Crystal & System & Theory & Remark & Result \\
\hline
Cl loss from adsorbed AlCl3 to give AlCl2* and Cl* on the Al/Ir termination of IrAl(110) in the presence of preadsorbed Ir (15.6 atoms nm⁻²) & A = 1.02 nm² & rev-vdW-DF2 & - & Al-Cl distance in the transition state (breaking bond) 2.73 Å; magnitude of the transition state's imaginary frequency (rigid slab) 81 cm-1; net Bader charge on the adsorbate in the transition state 0.37 e; zero-point correction to the forward barrier -0.01 eV \\
gaseous Hf(NMe2)(OH)3 & name: (dimethylamido)trihydroxohafnium & binary-encounter-Bethe (BEB) theory on G0W0 levels//ωB97X-D3(BJ) & not checked against measurements & peak total electron-impact ionization cross section 19.7 Å²; electron energy at the peak of the ionization cross section 80 eV \\